DFT results

| formula | space group | method | elastic constant (C11) [GPa] | elastic constant (C12) [GPa] | elastic constant (C13) [GPa] | elastic constant (C22) [GPa] | elastic constant (C23) [GPa] | elastic constant (C33) [GPa] |
|---|---|---|---|---|---|---|---|---|
| orthorhombic Te2SO7 | Pmn21, #31 | r2SCAN+rVV10 | 115 | 54.3 | 27.6 | 97.4 | 26.2 | 41.2 |